Simulation summary

We ran DFT-HSE06 on Ta substituting for Al in monoclinic YAl3N4 (space group Cm) (ordered alloy, Wyckoff position 2a, coordinated by 4 N at an average distance of 1.95 Å) (remark: spin-orbit coupling matters here, and is left out; less sure for a partly filled d or f shell; a charge may not be stable; the host's gap may be too narrow) and found that its acceptor ionization energy (0/-1) is 3.69 eV and its Ec − ε(0/-1) is 0.05 eV. We ran harmonic transition-state theory on optB88-vdW//rev-vdW-DF2 on the reaction CC(O)O* → CO2* + C* on Cu(111) (remark: the same calculation in rev-vdW-DF2 missed its lab check on barriers) and found that its log10(kf/s⁻¹) at 200 °C is 5.7, its log10(kf/s⁻¹) at 300 °C is 7.1, its log10(kf/s⁻¹) at 400 °C is 8.1 and its log₁₀(k_−1/s⁻¹), reverse step, per site with θ = 1 for each reacting adsorbate, T = 300 °C is 8.6. When a surface Ru atom (bonded to H and 9 Ru, and to As of the adsorbate; 1.1 Å below the adsorbate-free surface's top heavy atom) beside reacted AsH3 (split into As (on Ru) and 3 × H (on Ru)) on Ru(0001), with a quarter layer of O in hcp hollows (2×2) (coverage 0.99 per nm²) is calculated with r2SCAN+rVV10 (remark: other products may be lower), the Ru-H bond distance is 1.78 angstrom, the minimum bond distance r_min(Ru–Ru) is 2.61 angstrom, the longest Ru–Ru bond is 2.76 angstrom and the substrate–adsorbate bond distance d(Ru–As) is 2.40 angstrom. When MoOF4 adsorbed on a full inhibitor layer of acetylacetone (enol) (bound by Hacac → C5H7O2* + ½ H2; 3.3 per nm²) on bare Mo(110) (1.54 nm² cell, gas at 10 Pa) is calculated with transition-state theory on r2SCAN+rVV10 (remark: not checked against measurements; each molecule is taken to wait as the bound ion; the adsorbed precursor is ionized, so this holds only at about one per cell; with estimated vibrations), the log10(equilibrium coverage) of the molecularly adsorbed species at 400 °C, as a fraction of sites and with reactions neglected is -2.6.